First-principles data

We ran r2SCAN+U on CrSi2O5 (space group C2/m) and found that its theoretical density is 2.77 g/cc and its energy above the convex hull of competing phases is 101 meV atom⁻¹.